DFT results

Calculations on Ga5AlN3As3 (10-10) in P31m (5.3 Å film) with HSE06 (remark: doubtful: it includes the strain energy of another functional's geometry) yield a surface formation energy of 0.24 J m-2.
Calculations on Ti2WAl (110) in Fm-3m (8.9 Å film) with PBEsol yield a surface formation energy of 2.34 J m-2.
Calculations on the (110) surface of Nb5Ru3 in P4/mmm (11.2 Å film) with PET-OMAD-S (machine-learned potential) yield a surface formation energy of 2.24 J m-2.
With PBEsol, we obtain for Si2CGe (110) in Fmm2 (6.5 Å film) a surface formation energy of 1.20 J m-2.
Calculations on the (110) surface of Y2SbTe in P4/mmm (15.3 Å film) with HISS+SOC (remark: doubtful: it includes the strain energy of another functional's geometry) yield a surface formation energy of 0.51 J m-2.
Calculations on ZrRuAl (10-10) in P-62m (14.7 Å film) with HSE06 (remark: doubtful: it includes the strain energy of another functional's geometry) yield a surface formation energy of 1.86 J m-2.
Calculations on Y3Sc2InN6 (100) in C2/m (5.0 Å film) with PET-OMat-S (machine-learned potential) yield a surface formation energy of 2.55 J m-2.
With r2SCAN+SOC, we obtain for TiPtAuCu (100) in I-4m2 (11.7 Å film) (remark: doubtful: it includes the strain energy of another functional's geometry) a surface formation energy of 1.93 J m-2.